DFT results

According to r²SCAN, tetragonal platinum dialuminide (I4/mmm) has a frequency of the lowest Γ-point optical mode (negative values denote imaginary frequencies) of 154.8 cm^-1.
At the GGA-PBEsol level, a freestanding sheet of ZrHfSe6 (biaxial strain ε_∥ = +2%) shows a theoretical energy gap of 0.47 eV.
At the GGA-PBEsol level, tetragonal TlAgI2 (I4/mcm) (remark: without LO-TO splitting) shows an ω_max(Γ) of 137 cm^-1.
According to rev-vdW-DF2, Ge3Ta5C5Sn3 (P3m1) has a ΔH_f of 0.46 eV atom⁻¹.
At the PET-OMat-S (machine-learned potential) level, orthorhombic VMoN2 (Pmm2) shows a G_VRH of 196.9 GPa, a polycrystalline Young's modulus (Hill) of 498.6 GPa, a ν_VRH of 0.267, a longitudinal wave speed c_L in a polycrystal of 8.955 km/s, a S-wave velocity of the polycrystalline material of 5.053 km/s and a Debye temperature from elastic constants of 792.4 K.
At the GGA-PBE level, monoclinic GeSi5N8 (Pm) (+2% [010] uniaxial strain, lateral dimensions fixed) shows a theoretical direct band gap of 3.886 eV.
At the MACE-MPA-0 (machine-learned potential) level, γ-nickel orthosilicate ((111) in-plane biaxial strain of +1.2%) shows an E(ε) − E(0) of 3.492 meV per atom and a mean in-plane stress (negative in compression) of 4.723 GPa.
At the GGA-PBE level, paratellurite (tellurium dioxide) ((001) in-plane biaxial strain of -1.6%) shows an E(ε) − E(0) of 2.247 meV per atom and a mean in-plane stress (negative in compression) of -1.201 GPa.
According to rev-vdW-DF2, rhombohedral GeSi7 (R3) ((0001) in-plane biaxial strain of -1.5%) has a theoretical energy gap of 0.00 eV.
At the DFT-LDA level, hexagonal MoWTe4 (P-6m2) ((0001) in-plane biaxial strain of -1.5%) shows an E(ε) − E(0) of 6.339 meV per atom and a mean in-plane stress (negative in compression) of -2.869 GPa.
At the GGA-PBE level, rhombohedral gallium phosphide (R-3m) shows a frequency of the lowest Γ-point optical mode (negative values denote imaginary frequencies) of 72.20 cm^-1.
At the GGA-PBE level, monoclinic AlCoNb2S2 (Pm) shows a ΔH_f of -0.64 eV atom⁻¹.
At the GGA-PBE level, monoclinic Ni8GeSi7 (Pm) (ε_[001] = +1.2%, uniaxial) (remark: doubtful) shows an E(ε) − E(0) of 1.034 meV per atom.
At the SevenNet-0 (machine-learned potential) level, MnGeN2 (P3m1) (+2% biaxial strain in the (0001) plane, other dimensions held) (remark: not the ground state) shows an E(ε) − E(0) of 5.219 meV per atom and a mean in-plane stress (negative in compression) of 3.423 GPa.
At the DFT-LDA level, HgZnS2 (P3m1) (+1% biaxial strain in the (11-20) plane) shows an average volume per atom of 21.8 Å³ per atom.
At the WC level, tetragonal Ni9Fe2Mn (P4/mmm) shows a magnetic moment per atom of 1.21 Bohr magnetons per atom.